DFT results

Within r2SCAN, tetragonal ZnRu3Zr8 (P4/mmm, tetragonal) is found to have a ΔH_f of -0.39 eV/atom.
monoclinic GaCuY (C2/m, monoclinic) was studied in r2SCAN, where its ΔH_f equals -0.57 eV/atom.